Within rev-vdW-DF2, F absorbed interstitially just beneath the RuAl(110) surface with Al/Ru termination (F coverage 10.5 atoms/nm² (8 per cell), most weakly bound atom at its most stable site 2.15–4.3 Å below the surface, the rest staying adsorbed) (remark: metastable, as a structure with a displaced host atom lies over 1 eV lower) is found to have a frequency ν of the softest of the three localized F modes with the host held fixed of 218 cm^-1, a F local vibrational mode (LVM) frequency, middle of three, host frozen of 298 cm^-1 and a vibrational wavenumber of F in the frozen host (highest of its three modes) of 406 cm^-1.
subsurface interstitial F under the Al/Ni-terminated NiAl(110) surface (the most weakly bound atom of an adsorbed layer of 5.7 F atoms/nm² (4 per cell), with the others left on the surface, most stable site 2.15 to 4.3 Å deep) was studied in rev-vdW-DF2 (remark: metastable, as a structure with a displaced host atom lies over 1 eV lower), where its frequency ν of the softest of the three localized F modes with the host held fixed equals 155 cm^-1, its F local vibrational mode (LVM) frequency, middle of three, host frozen equals 355 cm^-1 and its vibrational wavenumber of F in the frozen host (highest of its three modes) equals 357 cm^-1.
an adsorbed F atom on RhAl(110) with mixed Al–Rh termination (adsorbate density 10.6 F nm⁻² (8/cell), lowest-energy position of the weakest-bound atom, remaining adsorbates on the surface) was studied in rev-vdW-DF2 (remark: the layer reconstructs the surface, and other reconstructions may be lower; metastable, as a structure with another adatom moved lies lower), where its frequency ν of the softest of the three localized F modes with the host held fixed equals 114 cm^-1, its F local vibrational mode (LVM) frequency, middle of three, host frozen equals 205 cm^-1 and its vibrational wavenumber of F in the frozen host (highest of its three modes) equals 344 cm^-1.
Within rev-vdW-DF2, F absorbed interstitially just beneath the CoSi(100) surface with Co/Si termination (1.3 × 10¹⁴ F atoms/cm², most stable position in the 2.15–4.3 Å depth range) is found to have a frequency ν of the softest of the three localized F modes with the host held fixed of 197 cm^-1, a F local vibrational mode (LVM) frequency, middle of three, host frozen of 309 cm^-1 and a vibrational wavenumber of F in the frozen host (highest of its three modes) of 484 cm^-1.
an extra F atom in amorphous Ir45Ta55 (in one cell, at the most stable site, with nearby atoms Ta 2.12, Ta 2.13, Ta 2.15, Ta 2.67 Å away) was studied in DFT (r2SCAN) (remark: a learned potential made the glass), where its frequency of the lowest of three localized F vibrations with the host held fixed equals 321 cm^-1, its vibrational wavenumber of F in the frozen host (intermediate of three modes) equals 345 cm^-1 and its vibrational frequency ν_max of F (highest of 3 modes, fixed host) equals 436 cm^-1.
Within rev-vdW-DF2, the TS for F penetration into the Ni/Si-terminated NiSi(010) surface (axes b < a < c, the most weakly bound atom of an adsorbed layer of 5.2 F atoms/nm² (3 per cell), with the others left on the surface, between its most stable site up to 2.15 Å deep and that 2.15 to 4.3 Å deep) (remark: a whole plane shifted sideways, so it may depend on the slab's size) is found to have a F vibrational frequency (lower of two transverse modes, frozen lattice) of 214 cm^-1 and a vibrational wavenumber of F in the frozen host (upper of two modes normal to the path) of 499 cm^-1.